DFT results

Task: estimate the Boltzmann equation in r²SCAN+U result for spinel nickel germanate (remark: without scattering by spins).
Answer: ratio of the best direction's lattice thermal conductivity to the worst's at 300 K by the Boltzmann equation in r2SCAN+U 1.00, lattice thermal conductivity in r2SCAN+U at 300 K in the worst direction 37.2 W/(m K) and mean lattice thermal conductivity at 300 K by the Boltzmann equation in r2SCAN+U 37.18 W/(m K)

Q: What does HSE06 hybrid DFT give for orthorhombic Al4GaSb5 (Imm2, No. 44)?
A: The theoretical least direct gap is 1.85 eV and the theoretical band gap with spin-orbit coupling is 1.38 eV.
As measured, Al0.8Ga0.2Sb (alloy, F-43m) has a band gap of 1.49 eV (300 K, cast ingot, p-type 8.6e17 to 2.8e18 cm-3, optical).

Q: What does r2SCAN meta-GGA give for half-Heusler NiScSb (F-43m, No. 216)?
A: The energy of formation is -0.99 eV per atom.

Q: What does HSE06+D3 give for orthorhombic PtAgPS2 (Cmc2_1, No. 36)?
A: The energy of formation is -0.45 eV per atom.

Q: What does r2SCAN meta-GGA give for triclinic Na4TeO5 (P-1, No. 2)?
A: The lattice thermal conductivity in its best direction at 300 K by the Boltzmann equation in r2SCAN is 1.42 W/(m K).

Q: What does r²SCAN+rVV10 give for tetragonal Pd2SeS (P-4, No. 81)?
A: The energy of formation is -0.41 eV per atom.

Q: What does r²SCAN+rVV10 give for Be5Te3Se2 (C2) (temperature: 300)?
A: The lattice thermal conductivity along c at 300 K by the Boltzmann equation in r2SCAN is 37.29 W/(m K).

Task: estimate the r2SCAN meta-GGA result for trigonal Cr2Sc4O9 (P-3c1, No. 165).
Answer: shear modulus 93 GPa and Young's modulus 241 GPa

Q: What does r²SCAN+rVV10, quasi-harmonic to first order give for hexagonal Sc2SbTe (P6_3/mmc, No. 194)?
A: The mean linear thermal expansion at 300 K by r2SCAN is 11.4 10⁻⁶/K, the mean linear thermal expansion from 300 to 1000 K by r2SCAN is 12.0 10⁻⁶/K, the mean Grüneisen parameter at 300 K by r2SCAN is 1.51 and the thermal pressure coefficient at 300 K by r2SCAN is 2.38 MPa/K.

Q: What does r2SCAN meta-GGA give for Th3Si2 (P4/mbm)?
A: The shear modulus is 51 GPa and the Young's modulus is 130 GPa.

Q: What does HSE06 hybrid DFT give for orthorhombic SnLiI3 (Cmc2_1, No. 36)?
A: The theoretical band gap is 2.93 eV.

Task: estimate the r2SCAN meta-GGA result for tetragonal ZnPt5Ge (P4/mmm, No. 123).
Answer: density 16.91 g/cm³, energy above competing phases 16 meV/atom, cohesive energy 5.20 eV/atom and states at Fermi level 0.61 per eV per atom

Q: What does r²SCAN+rVV10 give for InGa7N8 (Cm)?
A: The largest acousto-optic figure of merit for longitudinal sound is 5.55 10⁻¹⁵ s³/kg, the largest Brillouin figure n⁷p²/ρv is 176 10⁻⁹ m² s/kg, the change of the mean refractive index with pressure is -5.42 10⁻³ per GPa and the largest stress-optic coefficient is 4.82 per TPa.

Q: What does DD-r²SCANH with spin-orbit coupling give for tetragonal MgTe3O8 (P4_2/m, No. 84)?
A: The excess of the least direct gap over the band gap by DD-r2SCANH is 0.07 eV.

Q: What does r2SCAN meta-GGA give for tetragonal Ni4Fe (I4/m, No. 87)?
A: The largest atomic moment is 3.09 μB, the magnetisation is 1.26 T, the size of the spin polarisation at Fermi level is 72 % and the lead of parallel spins over the best other order is 70 meV per magnetic atom.
Measurements on Ni4Fe (Fm-3m) find a saturation magnetisation of 1.06 T.

Task: estimate the the bands' velocities (r²SCAN, with PBEsol's spin-orbit correction) result for Y3Mg2Os (P4/mmm) (spin-orbit: if heavy).
Answer: plasma energy in r2SCAN, with any correction for spin-orbit coupling 3.05 eV

Q: What does r2SCAN meta-GGA give for monoclinic RbBSe3 (P2_1/c, No. 14)?
A: The energy of formation is -0.67 eV per atom.

Task: estimate the Boltzmann equation in the hybrid HSE06 result for MnB2O4 (P21/c) (temperature: 300).
Answer: mean width of the phonons, as a share of their frequency, at 300 K by the Boltzmann equation in HSE06 1.95 % and share of the lattice thermal conductivity that is tunnelling between modes at 300 K by the Boltzmann equation in HSE06 30.93 %

Q: What does r²SCAN+rVV10 give for rhombohedral ZnCd4Se5 (R3m, No. 160)?
A: The lattice thermal conductivity in its best direction at 300 K by the Boltzmann equation in r2SCAN is 4.10 W/(m K) and the rise in the lattice thermal conductivity in r2SCAN with dispersion forces at 300 K with one isotope of each element is 1.5 %.

Q: What does r2SCAN meta-GGA give for Mg4TeSe3 (Pmn21)?
A: The bulk modulus is 46 GPa.

Q: What does r2SCAN meta-GGA give for double perovskite ReDyBa2O6 (remark: 4f moments left out)?
A: The largest atomic moment is 0.86 μB, the magnetisation is 0.00 T, the size of the spin polarisation at Fermi level is 0.00 % and the lead of parallel spins over the best other order is -10 meV per magnetic atom.

Q: What does r2SCAN meta-GGA give for Y3ZrPd12 (P4/mmm)?
A: The volume is 16.9 Å³ per atom.

Q: What does linear response in r²SCAN give for NbPd5Ag2 (I4/mmm)?
A: The electron-phonon coupling λ in r2SCAN is 0.15.

Task: estimate the full matrix elements in PBEsol, on HSE06's bands result for Sc2CdS4 thiospinel (carriers: electrons).
Answer: electron mobility from full matrix elements 180 cm²/(V s)

Task: estimate the r²SCAN+rVV10 result for monoclinic Y3Te2S2 (C2/m, No. 12).
Answer: energy of formation -2.03 eV per atom

Q: What does HSE06 hybrid DFT give for monoclinic AgErBaS3 (C2/m, No. 12) (remark: 4f moments left out)?
A: The net moment is 0.00 μB per atom.

Q: What does r²SCAN+U give for rhombohedral PdNiF6 (R-3, No. 148)?
A: The density is 4.94 g/cm³ and the energy above competing phases is -74 meV/atom.

Q: What does HSE06 hybrid DFT give for stannite Cu2CdSnS4 (I-42m)?
A: The theoretical band gap is 1.19 eV.
In the lab, Cu2CdSnS4 (I-42m) shows a band gap of 1.4 eV (tetragonal).

Task: estimate the HSE06+D3 result for monoclinic WYN3 (C2/c, No. 15).
Answer: volume 14.3 Å³ per atom

Task: estimate the r²SCAN+U result for monoclinic V4FeLi3O12 (C2, No. 5).
Answer: volume 11.5 Å³ per atom

Q: What does G0W0 from r²SCAN+U with spin-orbit coupling give for spinel cobalt ferrite (start: r²SCAN+U)?
A: The band gap by G0W0 from r2SCAN+U with spin-orbit coupling is 1.77 eV and the splitting of the conduction edge between the spins by G0W0 from r2SCAN+U with spin-orbit coupling is 2.13 eV.

Task: estimate the r2SCAN meta-GGA result for orthorhombic Ta2ZrC (Cmmm, No. 65).
Answer: density 11.87 g/cm³, energy above competing phases 67 meV/atom, cohesive energy 7.78 eV/atom and states at Fermi level 0.55 per eV per atom